Task: estimate the r²SCAN ΔSCF on r²SCAN+rVV10 geometries result for a surface Ni atom (bonded to 6 Al and 4 Ni, and to Ga of the adsorbate; 0.2 Å below the adsorbate-free surface's top heavy atom; one of 2 alike) beside reacted GaEt3 (split into C4H10Ga (on Al and Ni) and C2H5 (on Al and Ni)) on bare NiAl (110) substrate (coverage 1.08 per nm²) (remark: its lab check passed, but had no case like this; other products may be lower).
Answer: Ni 2p3/2 core-level binding energy (CLBE, Fermi-level reference, aligned to one measured peak) 852.81 eV, EB(Ni 2p3/2) − EB(substrate Ni 2p3/2) -0.07 eV, initial-state part of BE(Ni 2p3/2) − BE(substrate Ni 2p3/2) -0.12 eV and core-hole screening contribution to the Ni 2p3/2 BE shift relative to the substrate signal 0.05 eV

Q: What does LAK on r²SCAN geometries give for a Zn atom (bonded to 4 O at 1.87 to 2.08 Å) in amorphous gallium zinc oxide with an atomic Ga:Zn ratio of 2:1 (defect-free, quenched sample 2) (remark: such values missed their lab check; a learned potential made the glass)?
A: The zinc-67 quadrupolar coupling C_Q is 25.8 MHz.

Q: What does r²SCAN+rVV10 give for one zinc atom on free-standing graphene with a six-atom hole (one ring) whose 6 rim atoms each carry one hydrogen atom (where it lands)?
A: The net Bader charge of Zn is 0.06 e, the Hirshfeld moment on Zn is 0.00 μ_B, the net spin moment is 0 μ_B, the nearest-neighbour Zn–H distance is 3.06 angstrom and the nearest-neighbour Zn–C distance is 3.67 angstrom.

Q: What does RPBE//rev-vdW-DF2 give for the elementary step cyclo[CH₂CH₂CH₂CH₂CH₂CH₂CH₂CH₂]* ⟶ cyclo[CH₂CH₂CH₂CH₂CH₂CH₂CH₂CH]* + H* on the Al-terminated (001) facet of θ-phase CuAl₂ (remark: not checked against measurements)?
A: The energy change of the surface reaction, each species adsorbed on its own is 0.50 eV.

Task: estimate the r²SCAN+rVV10 result for the tetragonal P42/nmc phase of Hf₀.₅Zr₀.₅O₂ with La on 6.25% of the cation sublattice, 1.56% of O sites vacant for charge compensation and a further 3.12% vacant without compensation (stress-free, one quasi-random Hf15Zr15La2O61 cell) (remark: the tetragonal cell is distorted, and is tetragonal only on average).
Answer: cell volume normalized per cation site 33.88 Å^3

Q: What does HISS give for an O vacancy with added N near the interface of amorphous Al2O3 on bixbyite In2O3(001) (0.1 Å into the amorphous Al2O3 from interface 1) (remark: one site in one model; shallow levels aren't counted; includes a wider rearrangement of the stack)?
A: The thermodynamically stable charge state q at EF = Ev of bixbyite In₂O₃ is 3 e and the q_stable (EF = E_CBM of bixbyite In₂O₃) is -1 e.

Task: estimate the DFT-PBEsol result for polar orthorhombic (Pca21) HfO2 with Nd on 6.25% of the cation sites and compensating vacancies on 1.56% of the O sites ((111) film at +2% biaxial strain, one quasi-random Hf30Nd2O63 cell) (remark: not checked against measurements).
Answer: a-axis lattice parameter 5.296 angstrom, cell length b 5.086 angstrom and unit-cell parameter c 5.112 angstrom

Q: What does RPBE//r²SCAN+rVV10 give for an inhibitor layer of aniline (bound by aniline → C6H6N* + ½ H2) on 0.25 ML O(hcp)/Ru(0001) in the (2×2) phase (1.76 nm² cell) (remark: r2SCAN+rVV10 missed its lab check on layers' densities and losses)?
A: The mean reaction energy of the molecules added between 3.4 and 4 per nm² is 1.17 eV and the mean reaction energy of the molecules added between 4 and 4.5 per nm² is 3.94 eV.

Task: estimate the DFT-HSE06 result for Al on Ti's site next to a vacancy of O in anatase TiO2 (I41/amd) (charge +2, spin 1/2, about C1 symmetry, nucleus: Ti with 6 O at 1.82 to 2.11 Å, 2.11 Å from the atom with the most spin) (remark: the defect's images may have set the spin's place).
Answer: ⁴⁷Ti principal hyperfine coupling constant (smallest in magnitude) 2.40 MHz, ⁴⁷Ti principal hyperfine coupling constant (intermediate in magnitude) 2.86 MHz, principal value of A(⁴⁷Ti) with the largest magnitude 2.95 MHz and core contribution to A_iso(⁴⁷Ti) -0.98 MHz

Q: What does DFT-r2SCAN give for an interstitial H atom (Hᵢ) in sphalerite-type CdTe (in its lowest form at each charge) (remark: not checked against measurements)?
A: The relaxation volume for q = -1, EF at the VBM is -0.9 Å^3, the Ω_rel for q = -1 with EF at the conduction-band minimum is -13.7 Å^3, the minimum dE_f/dε over defect orientations for biaxial tensile strain in the (001) plane, q = -1, EF at the VBM is -1 meV/%, the upper bound over defect orientations of the formation energy change per unit tensile biaxial strain in the (001) plane, charge -1, Fermi level at VBM is 7 meV/%, the strain derivative of the defect formation energy for uniaxial stress along [110] (tensile strain positive), charge state -1, EF at the VBM, minimum over defect orientations is -11 meV/% and the max. dE_f/dε over orientations (uniaxial stress ∥ [110], tensile ε > 0, q = -1, EF = E_VBM) is 18 meV/%.

Task: estimate the ωB97M(2)//PBE0-D3(BJ) result for the gas-phase reaction AlMe2(OiPr) → AlMe2(OH) + propene (remark: not checked against measurements).
Answer: HTS − H_reactants at 298 K, single step 264.0 kJ mol⁻¹

Q: What does RPBE//rev-vdW-DF2 give for the reaction H2* + Br* → HBr* + H* on Mo(110) precovered with 3.6 Br per nm² (1.12 nm² cell) (remark: not checked against measurements)?
A: The energy change of the surface reaction, each species adsorbed on its own is 1.32 eV.

Task: estimate the PBEsol on r²SCAN geometries result for Te_Rh at the (111) CTB in Rh (#225) (remark: not checked against measurements).
Answer: ΔE_seg (site adjacent to the fault plane, nearest position, negative = segregation favored) -0.041 eV and minimum segregation energy among sites near the fault, negative if attractive -0.050 eV

Task: estimate the r²SCAN-D4//PBE0-D3(BJ) result for the gas-phase reaction Ta(NMe2)3 → Ta(NMe2)2 + NMe2 (remark: not checked against measurements).
Answer: reaction enthalpy for bond cleavage at 298 K 340.5 kJ mol⁻¹

Task: estimate the DFT (LDA) result for Zn-doped zincblende Al₀.₆₇Sc₀.₃₃N (18.8% cation substitution) with charge-compensating vacancies on 6.25% of the N sites (stress-free, one quasi-random Al23Sc16Zn9N45 cell) (remark: not checked against measurements).
Answer: a-axis lattice parameter 4.556 angstrom

Task: estimate the r²SCAN with half a core hole result for an O atom (neighbours In at 2.01 Å (which has 5 O), In at 2.12 Å (5 O), In at 2.12 Å (6 O)) in amorphous indium zinc oxide with an atomic In:Zn ratio of 1:1 (defect-free, quenched sample 4, 1 eV broadening, energy scale calibrated to ZnO's measured peak) (remark: not checked against measurements; a learned potential made the glass).
Answer: absolute height of the 1st of 3 peaks in the oxygen K-edge absorption spectrum 1.17 Mb, σ_peak (O K-edge, 2nd of 3 peaks) 0.76 Mb and O K-edge NEXAFS cross section at the 3rd of 3 maxima 0.67 Mb

Task: estimate the r²SCAN+rVV10 result for methoxo(methyl)bis(methylcyclopentadienyl)hafnium adsorbed on a full inhibitor layer of ethanol (bound by EtOH → C2H5O* + ½ H2; 6.7 per nm²) on bare W(110) slab (1.48 nm² cell).
Answer: smallest separation between an Hf atom of the molecule and an H atom of an inhibitor 3.35 angstrom, vertical distance of the precursor's Hf above the undisturbed layer's highest heavy atom 3.3 angstrom and sum of the Bader net atomic charges over the adsorbed molecule 0.00 e

Task: estimate the scalar-relativistic Hartree-Fock result for an isolated neutral Cr–As atom pair (lowest electronic state found, classical scattering by the repulsive part of the potential, by centre-of-mass energy) (remark: not checked against measurements).
Answer: momentum transfer cross-section σmt at a collision energy of 100 eV 3.85 Å², momentum transfer cross-section σmt at a collision energy of 300 eV 2.34 Å², momentum transfer cross-section σmt at a collision energy of 1000 eV 1.17 Å² and momentum transfer cross-section σmt at a collision energy of 3000 eV 0.590 Å²

Q: What does DFT-r2SCAN give for the H–Al complex (Hᵢ–Al_Ga) in wurtzite GaN (charge -1, Cs symmetry, local vibrational mode: the 3rd highest of 6)?
A: The harmonic frequency ω is 1284 cm⁻¹ and the harmonic wavenumber with deuterium substituted for the hydrogen atom of the defect is 940 cm⁻¹.

Q: What does ωB97M-V/C-PCM//B3LYP-D4 give for hydrolytic cleavage of the silicon–carbon bond in SiF₃-CH(SiH₃)₂ (a molecular model for SiC or SiCO) by H₃O⁺ in aqueous acid (3 further explicit waters, etchant at 1 mol/L, associative path) (remark: this method missed its lab check; the change with temperature is unreliable; probably too high, as the hydronium must stay beside the bond)?
A: The log10 of the Eyring rate constant per bond (s⁻¹) at 80 °C and 1 M etchant is -18.2 and the log10 of the Eyring rate constant per bond (s⁻¹) at 160 °C and 1 M etchant is -14.6.

Task: estimate the r²SCAN molecular dynamics result for one impact of a neutral 75 eV Ar atom on bare (111) face of Cu (incident along the normal, aimed at a point 0.1 Å from the highest Cu atom, on a line that passes 0.10 Å from Cu at the top and 1.36 Å from Cu 2.1 Å below the top, slab at 0 K) (remark: not checked against measurements; the pseudopotentials make the closest collision's repulsion too high; a longer run might end differently; one trajectory, not a mean).
Answer: number of the slab's bonds left broken (between the atoms that remain, after relaxing) 31 and number of new bonds in the slab (between the atoms that remain, after relaxing) 26

Task: estimate the ωB97M-V//ωB97X-D3(BJ) result for the gas-phase dissociative ionization e⁻ + BH3(NH3) → BH3 + NH3⁺ + 2 e⁻ (remark: not checked against measurements).
Answer: thermochemical threshold Eth(0 K) 11.26 eV

Task: estimate the ωB97X-D3(BJ) result for gaseous Se(CF3)2⁻ (doublet, anion of: bis(trifluoromethyl)selenium).
Answer: Hirshfeld atomic charge of Se -0.34 e, least positive Hirshfeld charge on one trifluoromethyl ligand -0.39 e, most positive Hirshfeld charge on one trifluoromethyl ligand -0.27 e, net Hirshfeld spin population at the Se site 0.40, lowest Hirshfeld spin population on one trifluoromethyl ligand 0.03 and highest Hirshfeld spin population on one trifluoromethyl ligand 0.58

Task: estimate the r²SCAN ΔSCF result for a-InGaZnO (In:Ga:Zn = 2:1:1) (defect-free, quenched sample 2) (remark: such values missed their lab check; a learned potential made the glass).
Answer: change in the average core-level separation Eb(O 1s) − Eb(In 3d) compared with the In₂O₃ crystal 0.03 eV, average O 1s − Ga 2p core-level binding energy difference minus that of crystalline β-Ga₂O₃ -0.30 eV and change in the average core-level separation Eb(O 1s) − Eb(Zn 2p) compared with the ZnO crystal -0.44 eV

Task: estimate the PBE0-D3(BJ) on r²SCAN+rVV10 geometries result for one Ar atom in borosilicate glass (BSG) with 4 B atoms per 15 Si atoms (Si₃₀B₈O₇₂ cell) (at one cell's lowest site, centred 3.3 Å from the nearest atom of the undisturbed glass, closest contact Ar to B 3.33 Å) (remark: not checked against measurements; the glass is a bond-switching model).
Answer: E_sol (vs. free gas, < 0 if bound) -0.24 eV

Q: What does DFT-r2SCAN give for the N–C complex (N_O–C_O) in α-Al₂O₃ (charge -1, C1 symmetry, local vibrational mode: the only one)?
A: The fractional contribution of the defect's carbon atom to the kinetic energy of the mode is 0.76, the modal KE fraction (Al neighbour, 1.89 Å from defect C) is 0.08, the modal KE fraction (Al neighbour, 1.83 Å from defect N) is 0.05, the fractional contribution of the defect's nitrogen atom to the kinetic energy of the mode is 0.02 and the polar angle θ of the displacement relative to c (defect C) is 52 deg.

Task: estimate the DFT-HSE06 result for the Ga vacancy (V_Ga) in zinc-blende GaAs (net spin 2 μB at charge -1 and 1 μB at charge -2) (remark: such values missed their lab check).
Answer: accepting-mode phonon energy ħΩ for charge state -1, along the -1/-2 configuration coordinate 10 meV, E(q = -2, Req of q = -1) − E(q = -2, Req of q = -2) 0.18 eV, dimensionless Huang–Rhys coupling constant S for the defect relaxing in charge state -2 from its charge -1 geometry 13, accepting-mode phonon energy ħΩ for charge state -2, along the -1/-2 configuration coordinate 13 meV and PL band width W(0 K) for electron capture by the -1 state 0.12 eV

Q: What does r²SCAN+rVV10 give for rock salt GaN with Zn on 16.7% of the cation sites and Zr on 16.7% of the cation sites (stress-free, one quasi-random Ga32Zn8Zr8N48 cell) (remark: this method missed its lab check)?
A: The total energy difference with respect to the wurtzite phase is 523.9 meV per formula unit.

Task: estimate the r²SCAN+rVV10 with HSE06 band edges result for interstitial Zn in γ-InSe (R3m) (with the pure elements as reservoirs) (remark: a lower state may be missing; not checked against measurements).
Answer: defect formation enthalpy with the Fermi energy at midgap 0.99 eV and stable charge state q at midgap EF 2 e

Q: What does DFT-PBEsol give for perovskite-phase SrTiO₃ with Zr occupying 1 of the Ti sites in 4 formula units ((001) film at -1% biaxial strain, space group P1, pseudocubic axes a ≤ b, single domain at 0 K and fixed strain) (remark: the same calculation in r2SCAN+rVV10 missed its lab check; a very soft mode makes the permittivity uncertain normal to the film; for one orientation of the dopants; the cell is polar, so this may be a frozen ferroelectric's response; its symmetry isn't settled; omits the quantum motion that keeps real SrTiO3 non-polar)?
A: The mean static dielectric constant ε0 is 161, the static εr perpendicular to the film surface is 50.1, the total (electronic + ionic) dielectric constant along a is 211, the static relative permittivity along the b axis is 221 and the static permittivity εc is 50.0.

Task: estimate the r²SCAN+rVV10 result for a freestanding HfO₂ membrane with (101) faces and 12 cation layers, derived from the polar oIII polymorph (Pca2_1) (polar axis c, with 1 × (OH⁻ added on the positive face and H⁺ added on the negative face) per 36 Å² cell) (remark: not checked against measurements).
Answer: layer-averaged bond length for cation layer 7 (layer 1 at the positive polar face) 2.131 angstrom, layer-averaged bond length for cation layer 8 (layer 1 at the positive polar face) 2.130 angstrom, layer-averaged bond length for cation layer 9 (layer 1 at the positive polar face) 2.131 angstrom, layer-averaged bond length for cation layer 10 (layer 1 at the positive polar face) 2.130 angstrom, layer-averaged bond length for cation layer 11 (layer 1 at the positive polar face) 2.123 angstrom and layer-averaged bond length for cation layer 12 (layer 1 at the positive polar face) 2.065 angstrom

Q: What does r²SCAN-D4//ωB97X-D3(BJ) give for the gas-phase dissociation Al(OMe)2 → Al(OMe) + OCH3 (remark: not checked against measurements)?
A: The dissociation energy at 0 K is 2.79 eV.